DFT results

[DD-RSH-CAM] A-type La2O3, tungsten substitutional on lanthanum (W_La) (remark: a further charge may be stable): most positive stable charge state = 3 e, minimum stable charge q_min = -3 e
[r²SCAN+rVV10 with HSE06 band edges] rhombohedral MoS2, antimony substitutional on sulfur (Sb_S), on the 3a site with 3 Mo neighbours at a mean 2.40 Å (remark: this method missed its lab check): most positive stable charge state = 0.00 e, minimum stable charge q_min = -1 e
[hybrid DFT (HSE06)] Ge, substitutional arsenic dopant (As_Ge) (remark: this method missed its lab check): most positive stable charge state = 1 e, minimum stable charge q_min = 0.00 e
[r²SCAN with HSE06 band edges] hafnon (HfSiO4), zinc interstitial (Zn_i) (remark: a lower state may be missing; a further charge may be stable): most positive stable charge state = 2 e, minimum stable charge q_min = -2 e
[r²SCAN with HSE06 band edges] ordered Hf0.5Zr0.5O2 in P-1, triclinic, zinc interstitial (Zn_i), an ordered alloy (remark: a further charge may be stable; a lower state may be missing): most positive stable charge state = 2 e, minimum stable charge q_min = 0.00 e
[DD-RSH-CAM] 4H-SiC, palladium substitutional on silicon (Pd_Si), on the 2b site with 4 C neighbours at a mean 1.89 Å: most positive stable charge state = 2 e, minimum stable charge q_min = -2 e
[hybrid DFT (HSE06)] ferroelectric orthorhombic ZrO2, gold interstitial (Au_i) (remark: a lower state may be missing; the carriers may be the host's own; a charge may not be stable; a further charge may be stable; this method missed its lab check): most positive stable charge state = 4 e
[DD-RSH-CAM] WO3 in P21/c, monoclinic, boron interstitial (B_i) (remark: a lower state may be missing; a further charge may be stable; this method missed its lab check): most positive stable charge state = 3 e, minimum stable charge q_min = 0.00 e
[r²SCAN with HSE06 band edges] beta-Si3N4 in P63/m, interstitial Zn (remark: a lower state may be missing): most positive stable charge state = 2 e, minimum stable charge q_min = -2 e
[r²SCAN with HSE06 band edges] bixbyite In2O3 in Ia-3, interstitial Ti (remark: a lower state may be missing; a further charge may be stable): most positive stable charge state = 4 e, minimum stable charge q_min = 2 e
[r²SCAN with HSE06 band edges] YAG (Y3Al5O12) in Ia-3d, Ta on Al's site, on the 16a site with 6 O neighbours at a mean 1.92 Å: most positive stable charge state = 2 e, minimum stable charge q_min = -1 e
[r²SCAN+rVV10 with HSE06 band edges] 2H-WSe2 in P63/mmc, hexagonal, nitrogen substitutional on selenium (N_Se) (remark: this method missed its lab check): most positive stable charge state = 0.00 e, minimum stable charge q_min = -1 e
[hybrid DFT (HSE06)] tungstenite (WS2) in P63/mmc, hexagonal, gadolinium substitutional on tungsten (Gd_W) (remark: not checked against measurements): most positive stable charge state = 0.00 e
[hybrid DFT (HSE06)] trigonal Te in P3121, N on Te's site (remark: this method missed its lab check): most positive stable charge state = 0.00 e, minimum stable charge q_min = -1 e
[hybrid DFT (HSE06)] anatase TiO2 in I41/amd, tetragonal, lanthanum substitutional on titanium (La_Ti) (remark: a further charge may be stable; not checked against measurements): most positive stable charge state = 3 e, minimum stable charge q_min = -1 e
[hybrid DFT (HSE06)] wurtzite CdS in P63mc, hexagonal, lithium substitutional on cadmium (Li_Cd) (remark: not checked against measurements): most positive stable charge state = 1 e, minimum stable charge q_min = -1 e
[hybrid DFT (HSE06)] quartz (SiO2) in P3221, trigonal, selenium substitutional on oxygen (Se_O) (remark: a charge may not be stable; the carriers may be the host's own): most positive stable charge state = 2 e, minimum stable charge q_min = -2 e
[r²SCAN with HSE06 band edges] rutile SnO2, arsenic interstitial (As_i) (remark: a lower state may be missing): most positive stable charge state = 5 e, minimum stable charge q_min = 0.00 e
[DD-RSH-CAM] ordered Ge0.25Si0.75 in P-4m2, tetragonal, platinum substitutional on germanium (Pt_Ge), an ordered alloy (remark: this method missed its lab check): most positive stable charge state = 1 e
[r²SCAN with HSE06 band edges] ZnInGaO4 in R3m, rhombohedral, manganese substitutional on gallium (Mn_Ga) (remark: a further charge may be stable; the carriers may be the host's own; a charge may not be stable; this method missed its lab check): most positive stable charge state = 2 e
[hybrid DFT (HSE06)] 1T-HfS2 in P-3m1, trigonal, tantalum interstitial (Ta_i) (remark: a lower state may be missing; this method missed its lab check): most positive stable charge state = 5 e, minimum stable charge q_min = 0.00 e
[hybrid DFT (HSE06)] MgO, boron substitutional on magnesium (B_Mg) (remark: this method missed its lab check): most positive stable charge state = 1 e, minimum stable charge q_min = -1 e
[hybrid DFT (HSE06)] zinc-blende GaAs in F-43m, interstitial C (remark: a lower state may be missing; this method missed its lab check): most positive stable charge state = 1 e, minimum stable charge q_min = -1 e
[r²SCAN with HSE06 band edges] BN in F-43m, interstitial Mg (remark: a further charge may be stable; a lower state may be missing): most positive stable charge state = 2 e, minimum stable charge q_min = 0.00 e
[DD-RSH-CAM] orthorhombic Sb2Se3 in Pnma, Er on Sb's site, on the 4c site with 6 Se neighbours at a mean 2.95 Å (remark: a charge may not be stable): most positive stable charge state = 2 e, minimum stable charge q_min = -2 e
[r²SCAN with HSE06 band edges] MgAl2O4 spinel, boron substitutional on magnesium (B_Mg) (remark: a further charge may be stable; this method missed its lab check): most positive stable charge state = 1 e, minimum stable charge q_min = 0.00 e
[hybrid DFT (HSE06)] GaSb, arsenic substitutional on gallium (As_Ga) (remark: a further charge may be stable; a charge may not be stable): most positive stable charge state = 2 e
[DD-RSH-CAM] InAs, gold substitutional on indium (Au_In) (remark: a further charge may be stable; this method missed its lab check): most positive stable charge state = 0.00 e, minimum stable charge q_min = -1 e
[r²SCAN+rVV10 with HSE06 band edges] zinc-blende CdTe in F-43m, Sn on Te's site (remark: a further charge may be stable): most positive stable charge state = 2 e
[r²SCAN with HSE06 band edges] B-Ta2O5 in C2/c, monoclinic, platinum interstitial (Pt_i) (remark: a lower state may be missing; a further charge may be stable; the carriers may be the host's own; a charge may not be stable): most positive stable charge state = 6 e
[r²SCAN with HSE06 band edges] cubic diamond (C), silver interstitial (Ag_i) (remark: a lower state may be missing; a further charge may be stable): most positive stable charge state = 1 e, minimum stable charge q_min = -1 e
[hybrid DFT (HSE06)] Cu2O in Pn-3m, interstitial Cr (remark: a lower state may be missing; the guest may have taken a host atom's site; a further charge may be stable; this method missed its lab check): most positive stable charge state = 2 e